Crystal  Space group  System  Functional  Remark  Result
gas-phase dissociative electron attachment e⁻ + MoCp(CO)2 → Mo(CO)2⁻ + Cp  -  -  ωB97M-V//ωB97X-D3(BJ)  not checked against measurements  thermochemical threshold E_th(0 K) 3.39 eV
amorphous InGaZnO4 (cooled at 270 K/ps)  -  O atom (neighbours Ga at 1.84 Å (which has 4 O), Zn at 1.94 Å (4 O), In at 2.06 Å (3 O); 2.83 Å from the defect) at an O vacancy holding one H (charge 0; as H on metal; the missing O was bonded to 2 In and 2 Zn; nearest metals Zn at 1.9 Å, In at 2.0 Å, In at 2.5 Å, Zn at 2.8 Å and In at 3.5 Å)  HSE06 on r2SCAN geometries  a learned potential made the glass; this form is never the stable one in HSE06  site-projected s spin magnetisation (PAW sphere) 0.006 electrons; α minus β p-electron population in the atom's PAW sphere 0.066 electrons
amorphous Ti35Al15N50 with one Ti atom replaced by Rh  -  averaged over sites  RPBE on r2SCAN geometries  not checked against measurements; a learned potential made the glass  E_sub with μ_Rh and μ_Ti set to the bulk elements 2.77 eV
hexafluorobutadiene adsorbed on Ir(111), with a quarter layer of O in fcc hollows (2×2)  -  coverage 0.98 per nm², reacted: split into F (on Ir) and C4F5 (on Ir and O), 1 C-F bond opened  vdW-DF2  not checked against measurements; other products may be lower  energy change on reactive adsorption of the gas-phase molecule (negative if exothermic) -1.83 eV
4H-SiC(000-1) (rest of the surface covered with H)  -  reaction H(g) + CH3* → CH4(g) (abstraction by a radical) at a surface C atom, H adsorbed on a neighboring C atom, simulation cell of 0.98 nm²  HSE06-D3(BJ)//r2SCAN+rVV10 with a CCSD(T) cluster correction  r2SCAN+rVV10 missed its lab check on barriers  intrinsic activation energy (adsorbed state to transition state) 1.24 eV; ΔE‡ relative to separated reactants 1.24 eV; reverse barrier height measured from the adsorbed product state 2.30 eV; overall barrier E_b (biggest climb from any state to a downstream state, up to and including desorption) 1.24 eV
splitting of surface-bound C2H4 into surface-bound CH2CH and H on the Al/Sc-terminated (111) face of Al3Sc already carrying 13.8 adsorbed nitrogen atoms per square nanometer  -  slab cell with a surface area of 1.16 nm²  harmonic transition-state theory on optB88-vdW//rev-vdW-DF2  the same calculation in rev-vdW-DF2 missed its lab check on clean surfaces' barriers; the surface itself rearranges; the layer rearranges into a lower form than its reference; the layer has a lower arrangement that the search missed; the barrier may be too high, as the path starts above the reactants' lowest state; counts from the reactant's rearranged layer; the top may be too high, as its layer is in a higher form than the reactant's; the layer is metastable  decadic logarithm of the forward rate coefficient in s⁻¹ at 200 °C -7.6; decadic logarithm of the forward rate coefficient in s⁻¹ at 300 °C -4.0; decadic logarithm of the forward rate coefficient in s⁻¹ at 400 °C -1.5
gaseous ZrCl4(SMe2)  -  name: tetrachloro(dimethyl sulfide)zirconium  PBE0-D3(BJ)//ωB97X-D3(BJ)  not checked against measurements  IP_vert 9.70 eV; adiabatic ionization energy (cation is a weakly bound complex of fragments) 8.81 eV; vertical electron affinity EA_v 0.93 eV; adiabatic electron affinity (AEA) 1.31 eV; anion VDE 1.68 eV
aqueous cleavage of the Si-O bond of Si(CH2NH2)(OH)2-OSiH3 (a cluster model of a low-k film or a silane's monolayer) by OH⁻  -  associative alternative to the lowest reaction path identified, at 1 M etchant with 3 more explicit waters  PBE0-D3(BJ)/SMD//B3LYP-D4  this method missed its lab check  Gibbs energy of activation at 25 °C taken as the largest increase from the reactants or any preceding minimum 73.0 kJ/mol
gas-phase dissociative electron attachment e⁻ + InCpCl2 → InCpCl + Cl⁻  -  -  ωB97M-V//ωB97X-D3(BJ)  not checked against measurements  thermochemical threshold E_th(0 K) 0.11 eV
corundum (aluminium oxide)  -  La-on-Al substitution, uncharged defect, lanthanum relaxed away from the ideal site, mean over crystal directions  HSE06 (partly with r2SCAN force constants) + T-matrix and Boltzmann transport  the same calculation in r2SCAN missed its lab check; may not be converged in the phonon mesh  defect density required to reduce the lattice thermal conductivity by 10% at 300 K 1.5e+19 cm⁻³; defect density required to reduce the lattice thermal conductivity by 50% at 300 K 2.7e+20 cm⁻³
the first transition state in the aqueous cleavage of the Si-N bond of Si(NH2)3-NHCH3 (a cluster model of SiCN) by HF  -  3 further explicit waters, etchant at 1 mol/L, associative path; at this point: Si-F forms  ωB97M-V/SMD//B3LYP-D4  -  Wiberg bond order between the central Si and the leaving N 0.49; IAO charge on the central Si atom 1.74 e; IAO atomic charge on the departing N atom -0.62 e; Si-F WBO (bond being formed) 0.17
dissociative ionization of gas-phase MoHF2 by electron impact to give MoHF⁺ + F + 2e⁻  -  -  B2GP-PLYP-D3(BJ)//ωB97X-D3(BJ)  not checked against measurements  thermochemical threshold E_th(0 K) 13.88 eV
aqueous half-reaction [Ru(NH3)4(H2O)2]³⁺ + e⁻ ⇌ [Ru(NH3)4(H2O)2]²⁺  -  -  r2SCAN-D4/SMD//B3LYP-D4 with no outer waters and a literature proton hydration energy  the same calculation in ωB97M-V/SMD missed its lab check; the method's mean absolute error on like measurements is 0.26 V  standard electrode potential vs SHE 0.05 V
a-SiO2 with OSi(CH3)3 and OH surface densities of 2.1 and 2.1 nm⁻²  -  band of the antisymmetric C-H stretch of CH3 bonded to Si (18 modes per cell), 1.5 nm² per periodic cell  r2SCAN+rVV10  such values missed their lab check in r2SCAN+rVV10; one small patch, and a learned potential made the glass  harmonic wave number of the lowest-energy mode in the band 3084 cm^-1; highest harmonic normal-mode frequency within the band 3115 cm^-1
free-standing HfO2 slab (parent phase: monoclinic P21/c, orientation: (100), cation layers: 7)  -  clean surface  one-shot HSE06 on r2SCAN+rVV10 orbitals and geometries  this method missed its lab check; the k-mesh can miss a band edge  IE from the bulk valence band edge (higher-E_vac face) 8.66 eV; bulk-referenced IP of the surface with the lower vacuum energy 8.43 eV
amorphous oxide with a metal composition of In:Ga:Zn = 2:1:2  -  O atom (bonded to 2 In and 1 Zn; to 2 In and 2 Zn without the defect; 2.82 Å from the defect) at an O vacancy holding one H (charge -1; as H on metal; the missing O was bonded to 2 Ga and 1 Zn; nearest metals Zn at 1.7 Å, Ga at 1.8 Å, Ga at 2.6 Å, Zn at 2.9 Å and In at 3.2 Å)  HSE06 on r2SCAN geometries  such values missed their lab check; a learned potential made the glass; it may ionize in a larger cell; metals trap two of the electrons, and in HSE06 such forms are almost never as stable as charge +1; includes a lasting rearrangement of the glass; the sign means little, as η is near 1  C_Q(¹⁷O) -3.76 MHz
Si3N4 (amorphous, surface F: 4.3 nm⁻², surface NH: 4.3 nm⁻²)  -  etch step (*N)2SiF2 + HF(g) + HF(g) → (*N)SiF3 + *NH + HF(g) (HF breaking the Si-N back bond, with a second HF as the proton's relay; once the site has reacted with 1 HF), Si site with initial bond lengths Si-F 1.58, 1.58 Å and Si-N 1.72, 1.74 Å, breaking the 1.72 Å bond, 1.16 nm² cell  RPBE//r2SCAN+rVV10  not checked against measurements; its edge-sharing tetrahedra may be unusually reactive; one patch of a glass that a learned potential made; one site of one small amorphous model; the surface is metastable, as it has a lower form  reaction energy from separated reactants to separated products -0.69 eV; energy of the adsorbed products relative to the separated reactants -1.07 eV
the gas-phase reaction Ru(CH2CHCH2)2(cod) → RuH(CH2CHCH2)(cod) + CH2CCH2  -  cod: 1,5-cyclooctadiene  ωB97M(2)//PBE0-D3(BJ)  not checked against measurements  enthalpy of reaction at 298 K 260.7 kJ/mol
monoclinic HfO2(001)/amorphous SiO2 stack  -  interstitial H (charge -1; 5.2 Å into the amorphous SiO2 from the interface; nearest its centre are H at 0.0 Å, Si at 1.5 Å and O at 2.3 Å) in a stack  PBEsol on HSE06 geometries  atoms' shifts narrowly missed their lab check; one small model of the interface  initial-state Si 2p XPS shift produced by the defect at a single atomic site 3.0 Å from its center -1.29 eV; initial-state Si 2p XPS shift produced by the defect at a single atomic site 3.4 Å from its center -1.27 eV; initial-state O 1s XPS shift produced by the defect at a single atomic site 3.5 Å from its center -0.51 eV; initial-state Si 2p XPS shift produced by the defect at a single atomic site 3.5 Å from its center -0.50 eV; initial-state O 1s XPS shift produced by the defect at a single atomic site 3.7 Å from its center -0.85 eV; defect-induced initial-state O 1s binding-energy shift for one atom 3.9 Å from the defect center (lower-valued of 2 site types at that distance) -0.77 eV
adsorbate-free Ge(001)-(2×1)  -  reaction AsH2C(CH3)3(g) → AsHC(CH3)3* + H* (dissociative adsorption) at the two atoms of one dimer (bare Ge and bare Ge), in-plane supercell area 2.56 nm²  RPBE//r2SCAN+rVV10  r2SCAN+rVV10 missed its lab check on barriers  ΔE‡ (from the adsorbed state) 0.67 eV; apparent activation energy (TS relative to the separated reactants) 0.41 eV; energy barrier of the reverse step 1.06 eV
otherwise H-covered Si(001) with a (2×1) reconstruction  -  reaction SiH2Cl2(g) → SiHCl2* + H* (dissociative adsorption) at the two atoms of one dimer (bare Ge and bare Ge), in-plane supercell area 2.36 nm²  transition-state theory on HSE06-D3(BJ)//r2SCAN+rVV10  r2SCAN+rVV10 missed its lab check on barriers  log10 of the number of barrier crossings per second per free site from the gas at 1 Torr, 400 °C 1.3; log10 of the number of barrier crossings per second per free site from the gas at 1 Torr, 600 °C 1.3; log10 of the number of barrier crossings per second per free site from the gas at 1 Torr, 800 °C 1.4; log10 of the number of barrier crossings per second per free site from the gas at 1 Torr, 1000 °C 1.5; base-10 logarithm of the rate constant (s⁻¹) at 400 °C, with the adsorbed state as the initial state 8.5; base-10 logarithm of the rate constant (s⁻¹) at 600 °C, with the adsorbed state as the initial state 9.3
gallium(III) nitride (GaN)  -  interstitial F adjacent to a B-on-Ga substitution, lowest-energy structure taken separately for each charge  HSE06  not checked against measurements  Ω_rel for q = -1 with E_F at the valence-band maximum 2.2 Å³; relaxation volume for q = -1, E_F at the CBM -3.9 Å³; biaxial strain coefficient of the formation energy ((001) plane, tensile strain positive) in charge state -1, Fermi energy at the valence-band maximum 261 meV/%; dE^f/dε under [100] uniaxial tension, charge state -1, E_F = E_V 89 meV/%
single Au atom on unsupported pristine single-layer graphene at 4% equibiaxial tensile strain  -  -  r2SCAN+rVV10  this method missed its lab check  E_ads at the most favorable site, referenced to the isolated atom, positive for binding 0.59 eV; E_TS (through-sheet penetration, free atom = 0) 8.55 eV; formation energy at the most stable site, referenced to bulk Au 3.22 eV; formation energy of the pass-through transition state, referenced to bulk Au 12.36 eV
Si(001) surface covered with Si2N2O  -  Si dangling bond (backed by three Si, a centre of the Pb family) near the interface, 0.8 Å into the Si from interface 1, total charge 0, reaction: Si-H → H in one of that atom's back bonds  HSE06  one path at one site in one model; this method missed its lab check  forward activation energy 1.75 eV
Ru(CH3)Cp adsorbed on Ru(0001)  -  -  r2SCAN+rVV10//rev-vdW-DF2  the same calculation in rev-vdW-DF2 missed its lab check  formation energy relative to Ru(s), CH4(g) and H2(g) 5.84 eV
amorphous oxide with a metal composition of In:Ga:Zn = 1:4:1  -  Ga atom (neighbours O at 1.80, 1.82, 1.83 and 1.94 Å; nearest metal Ga at 3.13 Å; 2.49 Å from the defect) at interstitial H (charge +1; as a hydroxyl; nearest metals Ga at 2.5 Å, Zn at 2.5 Å, In at 3.0 Å, Ga at 3.4 Å and In at 3.4 Å)  HSE06 on r2SCAN geometries  such values missed their lab check; a learned potential made the glass  NQCC C_Q for Ga-71 18.6 MHz; asymmetry parameter of the nuclear quadrupole interaction 0.46
zinc-blende InP  F-43m  Sn on P's site, charge -1, no free-carrier scattering  PBEsol (partly with r2SCAN force constants) + T-matrix and Boltzmann transport  the same calculation in r2SCAN missed its lab check on dopants that give free carriers; the defect's scattering is probably a little low  defect density required to reduce the lattice thermal conductivity by 10% at 300 K 1.7e+18 cm⁻³; defect density required to reduce the lattice thermal conductivity by 50% at 300 K 4.7e+19 cm⁻³
otherwise H-covered Si(110)  -  band of the Si-H stretch of SiH bonded to two Cl and Ge (one mode per cell) at the reacting site after the step SiH2Cl2(g) → SiHCl2* + H* (at two bonded surface atoms (bare Ge and bare Ge)), 1.3 nm² cell  rev-vdW-DF2  not checked against measurements; the product may have lower forms  per-cell infrared absorption intensity for light polarized normal to the surface 0.3 km/mol
GaF3(01-12) at its fivefold site  -  reaction Ga(OCH3)* + 2 F* → Ga vacancy + GaF2(OCH3)(g) at a top Ga atom (originally bonded to 5 F), 2.01 nm² cell  ωB97M-V//r2SCAN+rVV10  not checked against measurements  E_des of the etch product 5.03 eV
a stack of α-In2Se3-type In2S3 (fourfold side up), α-In2Se3-type In2S3 (fourfold side down) and α-In2Se3-type In2S3 (fourfold side down) (bottom to top) in AcBbA BcCaB CaAbC stacking  -  sites lettered from the bottom, anions in capitals  rev-vdW-DF2  not checked against measurements; rough, as the gap is nearly or fully closed  per-interface interlayer cohesive energy 16.22 meV/Å²; ΔV (top vacuum − bottom vacuum) -999.9 mV; out-of-plane polarization P_2D (positive upward) -8.853 pC/m
gaseous SbO2Cl  -  name: chlorodioxoantimony  B2GP-PLYP-D3(BJ)//ωB97X-D3(BJ)  not checked against measurements  IP_vert 11.56 eV; IP_ad 11.03 eV; vertical electron affinity EA_v 1.95 eV; adiabatic electron affinity (AEA) 3.32 eV; anion VDE 4.71 eV
amorphous In-Ga-Zn oxide (In:Ga:Zn = 2:1:1)  -  In atom (bonded to 5 O; to 6 O without the defect; 2.24 Å from the defect) at an O vacancy (charge 0; the missing O was bonded to 2 In and 1 Ga; nearest metals Ga at 1.6 Å, In at 1.7 Å, In at 2.2 Å, Zn at 3.8 Å and In at 3.9 Å)  HSE06 on r2SCAN geometries  such values missed their lab check, which had only other elements; a learned potential made the glass  ¹¹⁵In NQCC (C_Q) 225 MHz